Compound, Symmetry, Method, Lowest zone-centre optic mode frequency (negative when imaginary) [1/cm], Average high-frequency dielectric constant, Static refractive index n(0) averaged over directions
lithium tantalum oxide (Li₃TaO₄), Pmn2₁, r2SCAN, 92.07, 2.977, 1.726